First-principles data

| Crystal | System | Theory | Remark | Result |
|---|---|---|---|---|
| oxygen interstitial near the heterointerface of an amorphous HfO2 film on amorphous Al2O3 | 0.9 Å into the amorphous HfO2 from interface 1, bonded to 1 Hf + 1 O at charge +2, bonded to 2 Al + 1 Hf at charge -2 | HSE06 | one site in one model; its depth differs with its charge | net spin magnetic moment in charge state -1 1 μB; nearest-neighbor distance of the O atom, to Al, charge state -1 1.818 Å; intrinsic atomic orbital charge, O atom, q = -1 -0.72 e; maximum Hirshfeld spin moment on a single atom (O), charge state -1 0.54 μB |
| interstitial hydrogen close to the interface between HfO2 and GaAs(110) | 0.2 Å into the GaAs from interface 2, the lower (110) face of GaAs against HfO2, bonded to 1 O at charge +1, bonded to 2 Hf at charge -1 | HSE06 | one site in one model | net spin magnetic moment in charge state +1 0.00 μB; nearest-neighbor distance of the H atom, to O, charge state +1 0.997 Å; intrinsic atomic orbital charge, H atom, q = +1 0.37 e |
| near-interface V_Si in a SiO2/Si0.75Ge0.25(110) stack (Si0.75Ge0.25 strained to Si) | 6.5 Å into Si0.75Ge0.25 from interface 2, local environment 2 Ge + 2 Si | HSE06 | one site in one model | net spin magnetic moment in charge state +2 0.00 μB; shortest Si-Ge distance across the vacancy in charge state +2 3.63 Å |
| O vacancy with added H and F near the a-Al2O3/a-InGaZnO4 interface | in the amorphous Al2O3, 5.1 Å away from interface 1 | HSE06 | one site in one model | net spin magnetic moment in charge state +2 0.00 μB |
| normal As–As bond plus 2 extra H atoms near the interface of Al2O3 with As-terminated GaAs(001) | 1.0 Å deep in GaAs, interface 1, top As-terminated GaAs(001)/Al2O3 interface | HSE06 | one site in one model | net spin magnetic moment in charge state 0 0.00 μB |
| H interstitial near the interfaces of HfO2 on SiO2 on Si(110) | 3.4 Å into the Si from interface 1, the upper (110) face of Si against SiO2, bonded to 2 Si at charge +1, bonded to 1 Si at charge -1 | HSE06 | one site in one model | net spin magnetic moment in charge state +1 0.00 μB; nearest-neighbor distance of the H atom, to Si, charge state +1 1.611 Å; intrinsic atomic orbital charge, H atom, q = +1 -0.13 e |
| nitrogen interstitial near the heterointerface of an amorphous Al2O3 film on amorphous InGaZn4O7 | located 1.7 Å inside the amorphous InGaZn4O7 layer from interface 1, coordinated by 1 Al + 2 O at charge +3 and by 1 O + 3 Zn at charge -1 | HSE06 | one site in one model; its depth differs with its charge | net spin magnetic moment in charge state +1 0.00 μB; nearest-neighbor distance of the N atom, to O, charge state +1 1.398 Å; intrinsic atomic orbital charge, N atom, q = +1 -0.24 e |
| Ga_Si defect near the interface between amorphous SiO2 and the amorphous InGaZnO4 beneath it | 4-coordinated site (all O) in amorphous SiO2, 1.9 Å away from interface 1 | HSE06 | one site in one model | net spin magnetic moment in charge state -1 0.00 μB; nearest-neighbor distance of the Ga atom, to O, charge state -1 1.755 Å; intrinsic atomic orbital charge, Ga atom, q = -1 1.12 e |
| C on Si's site near the interface of Al2O3 on 4H-SiC(0001) | 0.6 Å into the 4H-SiC from interface 2, the C face, (000-1), of 4H-SiC against Al2O3, at a site bonded to 4 C | HSE06 | one site in one model | net spin magnetic moment in charge state +1 1 μB; distance from the C atom to its nearest bonded neighbour, C, charge state +1 1.320 Å; intrinsic atomic orbital charge, C atom, q = +1 -0.09 e; maximum Hirshfeld spin moment on a single atom (C), charge state +1 0.47 μB |
| O vacancy with 2 added H atoms near the monoclinic HfO2(001)/amorphous SiO2 interface | defect depth 5.9 Å from interface 1, host m-HfO2 | HSE06 | one site in one model; its depth differs with its charge | net spin magnetic moment in charge state -2 0.00 μB |
| one Se guest atom on suspended monolayer graphene with a V2 vacancy in which the 4 rim carbons are replaced by O | transition-state structure for through-plane transport | r2SCAN+rVV10 | bonds of the sheet break open | net magnetic moment 0.00 μB |
| near-interfacial O_i defect in the SiO2-on-4H-SiC(11-20) structure | in a-SiO2, 3.5 Å from interface 1, nearest neighbours 1 O + 1 Si (q = +1) and 2 Si (q = -2) | HSE06 | one site in one model; the defect moves or rebonds away from this site | net spin magnetic moment in charge state -1 1 μB; nearest-neighbor distance of the O atom, to Si, charge state -1 1.575 Å; intrinsic atomic orbital charge, O atom, q = -1 -0.94 e; maximum Hirshfeld spin moment on a single atom (O), charge state -1 0.83 μB |
| nitrogen on the oxygen site with added hydrogen near the interface of a-HfO2 on a-In3GaZn2O8 | in the amorphous In3GaZn2O8, 6.4 Å away from interface 1 | HSE06 | one site in one model; the passivant doesn't stay bonded at the defect; its depth differs with its charge | net spin magnetic moment in charge state +6 0.00 μB |
| one H atom on free-standing monolayer h-BN with a six-atom hole (one ring) | where it lands | rev-vdW-DF2 on r2SCAN+rVV10 geometries | - | net magnetic moment 1 μB |
| hydrogen interstitial near the heterointerface of an amorphous Al2O3 film on amorphous SiO2 | 3.0 Å from interface 1 in a-Al2O3, bonded to 1 O for q = +1 and to 2 Al for q = -1 | HSE06 | one site in one model; the H stays a proton, with its electrons on the stack's own atoms | net spin magnetic moment in charge state 0 1 μB; nearest-neighbor distance of the H atom, to O, charge state 0 0.973 Å; intrinsic atomic orbital charge, H atom, q = 0 0.39 e; maximum Hirshfeld spin moment on a single atom (Al), charge state 0 0.32 μB |
| N vacancy near the interface of SiO2 on the polar faces of Al0.25Ga0.75N | 0.7 Å into the Al0.25Ga0.75N from interface 2, the N face, (000-1), of Al0.25Ga0.75N against SiO2, at a site bonded to 1 Al + 2 Ga + 1 Si | HSE06 | one site in one model; the defect moves or rebonds away from this site | net spin magnetic moment in charge state +1 0.00 μB; shortest Si-Ga distance across the vacancy in charge state +1 3.03 Å |
| Ag substitutional at the Mo site of freestanding single-layer 2H-MoSe2 | - | HSE06 | such sites, shapes and spins missed their lab check | N_↑ − N_↓ (q = -1) 4 μB; nearest-neighbour Ag–Se distance in charge state -1 2.59 Å; QB(Ag) at q = -1 0.33 e; nearest-neighbour Ag–Se distance in charge state -2 2.57 Å; QB(Ag) at q = -2 0.33 e |
| W on Hf's site near the interface of amorphous HfO2 on monolayer WS2 | 2.8 Å into the amorphous HfO2 from interface 1, at a site bonded to 6 O | HSE06+D3(BJ) | one site in one model | net spin magnetic moment in charge state +1 1 μB; nearest-neighbor distance of the W atom, to O, charge state +1 1.770 Å; intrinsic atomic orbital charge, W atom, q = +1 1.79 e; maximum Hirshfeld spin moment on a single atom (W), charge state +1 0.74 μB |
| hydrogen interstitial near the heterointerface of an amorphous La2O3 film on amorphous SiO2 | 4.0 Å from interface 1 in a-La2O3, bonded to 1 O for q = +2 and to 2 La for q = -1 | HSE06 | one site in one model; its depth differs with its charge | net spin magnetic moment in charge state +2 1 μB; nearest-neighbor distance of the H atom, to O, charge state +2 0.965 Å; intrinsic atomic orbital charge, H atom, q = +2 0.38 e; maximum Hirshfeld spin moment on a single atom (O), charge state +2 0.47 μB |
| vacant arsenic site near the boundary between the HfO2 overlayer and indium-terminated InAs(001) | site 5.0 Å inside InAs from interface 1, where the upper (001) face of InAs, terminated by cations, meets HfO2, with 4 In nearest neighbours | HSE06 | one site in one model | net spin magnetic moment in charge state -1 0.00 μB; d(In–In), shortest across the vacancy in the -1 charge state 3.07 Å |
| V_Si near the Si3N4/Si(001) interface | Δz = 5.4 Å into Si from interface 1, site with coordination 4 (all Si) | HSE06 | one site in one model | net spin magnetic moment in charge state -1 1 μB; d(Si–Si), shortest across the vacancy in the -1 charge state 2.65 Å; maximum Hirshfeld spin moment on a single atom (Si), charge state -1 0.21 μB |
| trivalent germanium center (three Ge-Ge back bonds) plus added chlorine near the (001) Ge/HfO2 boundary | top interface HfO2/Ge(001), no. 1, 0.4 Å on the Ge side | HSE06 | one site in one model; the passivant also bonds to other atoms | net spin magnetic moment in charge state +2 0.00 μB; nearest-neighbor distance of the Cl atom, to Ge, charge state +2 2.232 Å; intrinsic atomic orbital charge, Cl atom, q = +2 -0.20 e |
| near-interface Ga vacancy, Al2O3 on (110) In0.5Ga0.5As | interface 2 (lower In0.5Ga0.5As (110) vs Al2O3), 9.1 Å into In0.5Ga0.5As, site with 4 As bonds | HSE06 | one site in one model; the defect moves or rebonds away from this site | net spin magnetic moment in charge state +3 0.00 μB; d(As–As), shortest across the vacancy in the +3 charge state 2.46 Å |
| an N vacancy with added O near the interface of SiO2 on Si3N4 | 1.8 Å into the amorphous Si3N4 from interface 1 | HSE06 | one site in one model | net spin magnetic moment in charge state +1 0.00 μB; nearest-neighbor distance of the O atom, to Si, charge state +1 1.785 Å; intrinsic atomic orbital charge, O atom, q = +1 -0.82 e |
| Pb substituting for N in free-standing single-layer h-BN | - | HSE06 | such sites, shapes and spins missed their lab check | N_↑ − N_↓ (q = +2) 1 μB; nearest-neighbour Pb–B distance in charge state +2 2.61 Å; QB(Pb) at q = +2 0.76 e; N_↑ − N_↓ (q = +1) 0.0 μB; nearest-neighbour Pb–B distance in charge state +1 2.36 Å; QB(Pb) at q = +1 0.60 e |
| one B atom on free-standing monolayer 1H-WS2 with two S vacancies, one in each face and as close as they can be | transition-state structure for through-plane transport | rev-vdW-DF2 on r2SCAN+rVV10 geometries | bonds of the sheet break open | net magnetic moment 1 μB |
| hydrogen interstitial near the heterointerface of an amorphous ZrO2 film on amorphous Al2O3 | 4.7 Å from interface 2 in a-Al2O3, bonded to 1 O for q = +1 and to 2 Al for q = -1 | HSE06 | one site in one model; its depth differs with its charge | net spin magnetic moment in charge state +1 0.00 μB; nearest-neighbor distance of the H atom, to O, charge state +1 1.012 Å; intrinsic atomic orbital charge, H atom, q = +1 0.36 e |
| vacant O site near the interface of the ZrO2/SiO2 stack on the (001) face of Si | d = 0.1 Å on the amorphous ZrO2 side of interface 3 (second SiO2/ZrO2 interface), bonded to 1 Si and 2 Zr | HSE06 | one site in one model | net spin magnetic moment in charge state +2 0.00 μB; d(Zr–Zr), shortest across the vacancy in the +2 charge state 3.39 Å |
| near-interface Ga dangling bond (three N neighbours) with an extra F, Si3N4 on polar-face GaN | 0.6 Å from the Si3N4/Ga-face GaN(0001) interface (interface 1), on the GaN side | HSE06 | one site in one model; the passivant also bonds to other atoms | net spin magnetic moment in charge state 0 0.00 μB; nearest-neighbor distance of the F atom, to Si, charge state 0 1.829 Å; intrinsic atomic orbital charge, F atom, q = 0 -0.48 e |
| single H2 molecule on ideal (defect-free) free-standing 1H-WSe2 monolayer | at the physisorption minimum | r2SCAN+rVV10 | - | net magnetic moment 0.00 μB |
| Zn_Hf defect near the interface between amorphous HfO2 and the amorphous InGa3Zn2O8 beneath it | 6-coordinated site (all O) in amorphous HfO2, 1.7 Å away from interface 1 | HSE06 | one site in one model | net spin magnetic moment in charge state -1 1 μB; nearest-neighbor distance of the Zn atom, to O, charge state -1 1.972 Å; intrinsic atomic orbital charge, Zn atom, q = -1 1.51 e; maximum Hirshfeld spin moment on a single atom (O), charge state -1 0.71 μB |